First-principles data

When tetragonal InCsCl<sub>2</sub>F<sub>2</sub> (space group P4/mmm) is calculated with r²SCAN, the volume per atom is 26 Å³ per atom. We ran r²SCAN+D4 on SeBr4 (space group I-42m) and found that its ΔH<sub>f</sub> is 0.0 eV per atom. Measurements on SeBr4 (phase not stated) find a formation enthalpy of -70 kJ/mol (298.15 K). We ran r²SCAN on scheelite-type hafnium(IV) silicate and found that its m<sub>h</sub>* along the heaviest direction is 9.17 m_e, its vertical energy spacing from the valence band edge to the next band below is 0.00 eV, its smallest splitting between the lowest and next conduction bands near the conduction band minimum is 0.00 eV and its minimum energy spacing between the highest and second-highest valence bands near the band edge is 0.00 eV. When orthorhombic Ti<sub>3</sub>CSb (space group Cmcm) is calculated with GGA-PBEsol, the net magnetic moment μ is 0.0 μB/atom. We ran the Bethe-Salpeter equation (on r²SCAN's bands) on Li3VS4 (space group P-43m) and found that its total oscillator strength density of the lowest-lying bright exciton is 0.36 per nm³, its energy of the lowest singlet exciton relative to the lowest triplet is 254.8 meV, its S<sub>1</sub> exciton binding energy (BSE) is 1.966 eV and its energy offset ΔE of the lowest optically bright exciton from the lowest singlet state is 284 meV. When tetragonal BiLiS<sub>2</sub> (space group I4<sub>1</sub>/amd) is calculated with r²SCAN+rVV10 (remark: without LO-TO splitting), the highest optical phonon frequency at Γ is 228 cm-1. We ran HSE on tetragonal CoSrK<sub>2</sub>H<sub>5</sub> (space group I4mm) and found that its calculated energy band gap is 0.8 eV. When L21 AlCrMn<sub>2</sub> (space group Fm-3m) is calculated with GGA-PBE, the ΔH<sub>f</sub> is -0.1 eV per atom. When orthorhombic RuWY<sub>2</sub>B<sub>4</sub> (space group Pmn2<sub>1</sub>) is calculated with GGA-PBE, the volume per atom is 13 Å³ per atom. When Be2VO3F3 (space group C2) is calculated with r²SCAN, the optical dielectric constant is 2.40, the lowest zone-center optical phonon frequency is -39 cm-1 and the wavenumber of the highest vibrational mode at the Brillouin zone center with TO–LO splitting is 1063 cm-1. We ran anisotropic Eliashberg theory in r²SCAN on Tl3Sb (space group R-3c) and found that its anisotropic Eliashberg T<sub>c</sub> (r2SCAN) is 3.9 K. When orthorhombic ordered Hf<sub>0.75</sub>Zr<sub>0.25</sub>H (space group Cmmm) is calculated with r²SCAN, the maximum zone-center phonon frequency without the nonanalytic correction is 1353 cm-1, the minimum optical vibrational frequency is 97 cm-1 and the frequency ω for in-phase motion of hydrogen and its periodic copies is 1275 cm-1. When monoclinic ordered W<sub>0.5</sub>Mo<sub>0.5</sub>O<sub>3</sub> (space group Pc) is calculated with r²SCAN+rVV10, the net magnetic moment μ is 0.0 μB/atom. When cubic ordered TlI<sub>0.25</sub>Br<sub>0.75</sub> (space group Im-3m) is calculated with r²SCAN+rVV10, the ΔH<sub>f</sub> is -0.9 eV per atom. When trigonal CaSr<sub>4</sub>BaO<sub>6</sub> (space group P3m1) is calculated with HSE, the ΔH<sub>f</sub> is -2.7 eV per atom. We ran GGA-PBEsol on tetragonal La<sub>3</sub>SrTe<sub>2</sub> (space group I4mm) and found that its Allen–Dynes logarithmic average frequency is 8.7 meV, its clean-limit London penetration depth is 115 nm, its ξ<sub>0</sub> (clean limit) is 182 nm, its relative width of the superconducting gap distribution on the Fermi surface is 70 % and its λ<sub>ep</sub>⟨(ħω)²⟩ is 56 meV². When orthorhombic Zn<sub>2</sub>Tm (space group Imma) is calculated with PBEsol, Reuss's bound at 300 K, the B<sub>R</sub> (300 K, PBEsol) is 76.2 GPa. When La7Lu (space group P-6m2) is calculated with r²SCAN+rVV10, the largest atom-resolved magnetic moment is 0.27 μB, the magnetisation μ<sub>0M</sub> is 0.01 T and the absolute spin polarisation at the Fermi level is 9 %. When rhombohedral Au<sub>2</sub>Ca<sub>2</sub>Ba<sub>3</sub>Te<sub>2</sub> (space group R-3m) is calculated with GGA-PBEsol, the volume per atom is 37 Å³ per atom. We ran r²SCAN on Ti6In2H (space group P-3m1) and found that its ω<sub>log</sub> (r2SCAN) is 17.6 meV, its London magnetic penetration depth of the defect-free crystal from r2SCAN is 111 nm, its ξ<sub>0</sub> (clean limit) is 77 nm, its Fermi-surface variation of the superconducting energy gap Δ calculated with r2SCAN is 56 % and its twice the first moment of the Eliashberg function α²F(ω) in r2SCAN is 403 meV². We ran r²SCAN, of the electrons alone, at long wavelengths on hexagonal lithium cesium tungstate (space group P6<sub>3</sub>) and found that its refractive index (RI) is 1.581 and its linear birefringence is 0.006. We ran r²SCAN on Rb2K5ZnSn (space group P-6m2) and found that its electrical resistivity of a square nanowire 8 nm wide at 300 K (r2SCAN) is 24.4 μΩ cm. When orthorhombic LuCs<sub>2</sub>F<sub>5</sub> (space group Imm2) is calculated with r²SCAN, the static relative permittivity is 7. We ran r²SCAN on cubic PtRuSc<sub>2</sub> (space group Fm-3m) and found that its electrical resistivity at 300 K is 4 μΩ cm.